Computed values

1. KLiMgSe2 in I-4m2: PBEsol heat of formation -1.26 eV/atom
2. AgF6PtRb in P312: r²SCAN heat of formation -1.89 eV/atom
3. InNi5Te in P4/mmm: vdW-DF-C09 heat of formation 0.06 eV/atom
4. w-AsB: r2SCAN+SOC (remark: doubtful: it includes the strain energy of another functional's geometry) heat of formation -0.10 eV/atom
5. ordered Hf0.25Ti0.75N in Pmmm: MS-PBEl (remark: doubtful: it includes the strain energy of another functional's geometry) heat of formation -1.66 eV/atom
6. Al4CuIr in I422: LDA (remark: doubtful: it includes the strain energy of another functional's geometry) heat of formation -0.44 eV/atom
7. LaCu2P2 in P-3m1: SCAN+rVV10 heat of formation -0.78 eV/atom
8. ordered Zn0.2Hg0.8Se in I-4m2: r²SCAN heat of formation -0.36 eV/atom
9. B2Al4N5As in P3m1: PET-OMAD-S (machine-learned potential) heat of formation -0.82 eV/atom
10. InS3Sc in Cmc2_1: SCAN+rVV10 heat of formation -1.48 eV/atom
11. OSe3Sr4 in P4/mmm: r2SCAN+D3(BJ) heat of formation -2.39 eV/atom
12. Ru2TaZr in P4/mmm: optB86b-vdW heat of formation -0.47 eV/atom